First-principles data

When P at the Σ3 (110) twist grain boundary in bcc Mo (substituting for Mo, 4.75 solute atoms per nm²) is calculated with r2SCAN meta-GGA (remark: the solute changed the boundary's structure), the min. P-Mo interatomic distance, d_min is 2.60 Å, the nearest-neighbour P–P spacing (minimum) is 2.73 Å, the q_Bader(P solute) is -0.84 e and the solute-induced expansion normal to the boundary (relative to the clean boundary) is -0.15 Å.